Formula; Space group; Case; observed; Functional; Remark; Result
ZrTiTa₄Si₁₂ (zirconium titanium tantalum silicide); P2; -; -; vdW-DF-cx; -; computed band gap 0.00 eV
intermetallic CaCu₅; P6/mmm; -; -; PET-OMat-S (machine-learned potential); -; average volume per atom 15.1 A^3/atom
SnGeSi; C2/m; +0.5% equibiaxial strain in (001); -; LDA; -; "electronic DOS in a window of about ±0.2 eV centered on the Fermi energy 0.051 states/eV per atom; E_strained − E_unstrained 0.510 meV per atom; ⟨σ∥⟩ (tension positive) 0.673 GPa"
Ag; Fm-3m; -; bulk modulus = 103.6 GPa (fcc, 298 K); PBEsol; -; bulk modulus 119 GPa
WTe₂ (tungsten telluride); -; isolated sheet; -; PW91; -; computed direct gap Eg,dir 1.046 eV
CrAl₂N₃ (chromium aluminum nitride); Pmmn; -; -; PBE; not the ground state; net magnetic moment μ 0.47 μ_B/atom
GaAlNP; Cm; -1.6% biaxial strain in the (001) plane; -; SCAN; -; computed direct gap Eg,dir 0.336 eV
Ru₄GeSn₃; R3; -; -; PBE; -; formation energy per atom -0.05 eV per atom